DFT results

Task: estimate the r2SCAN result for hexagonal Li7Rh (space group P-6m2).
Answer: ρ 1.98 g/cm^3, energy above the lowest-energy combination of other phases 44 meV per atom, cohesive energy 2.06 eV atom⁻¹ and total DOS at the Fermi energy 0.32 per eV per atom

Task: estimate the HSE06+D3 result for orthorhombic V2O3F (space group Imma).
Answer: average volume per atom 10 Å3/atom

Task: estimate the r2SCAN result for PtSn4 (space group Ccce).
Answer: formation energy from the elements -0.2 eV atom⁻¹

Q: What does HSE06 give for monoclinic TlBSe3 (space group Cc)?
A: The calculated Eg (direct) is 2.19 eV.

Q: What does r2SCAN+U give for Pb2FeNbO6 (space group Amm2)?
A: The formation energy from the elements is -2.0 eV atom⁻¹.

Q: What does r2SCAN give for BeAl2TiO6 (space group P21)?
A: The B0 is 214 GPa.

Task: estimate the r2SCAN+U result for triclinic Mn2F5 (space group P-1).
Answer: maximum local magnetic moment 4.11 μB, saturation magnetisation μ_0M_s 0.00 T and min(E_non-FM) − EFM -6 meV per magnetic atom

Task: estimate the rev-vdW-DF2 result for triclinic Te8IBr (space group P1).
Answer: magnetization M 0.0 μB per atom

Task: estimate the r2SCAN result for rhombohedral U4BeBN2 (space group R3m) (remark: the magnetic order is undecided).
Answer: magnetization M 0.7 μB per atom

Task: estimate the r2SCAN result for Ra2SrMoO6 (space group C2/m).
Answer: ρ 7.44 g/cm^3 and cohesive energy 5.56 eV atom⁻¹

Q: What does r2SCAN+rVV10 give for tetragonal RbNa4Br5 (space group I-4)?
A: The magnetization M is 0.0 μB per atom.

Q: What does r2SCAN give for CsRbTl2F4 (space group I4/mmm)?
A: The formation energy from the elements is -2.3 eV atom⁻¹.